Simulation summary

crystal, symmetry, functional, volume [Å³/atom]
LuMn₂O₆, "P3̄1m, #162", BEEF-vdW, 11.3